First-principles data

## elemental silicon, lattice vacancy complexed with a substitutional Ge atom (V_Si–Ge_Si), charge +1, spin 1/2, about Cs symmetry, nucleus: Si with 3 Si at 2.34 to 2.37 Å and 1 Ge at 2.40 Å, 5.99 Å from the atom with the most spin
HSE06 results
remark: sensitive to the k-mesh; the isotropic part lacks core polarization
isotropic hyperfine constant a(²⁹Si): -14.1 MHz
anisotropic ²⁹Si hyperfine constant b (A∥ = a + 2b): -3.82 MHz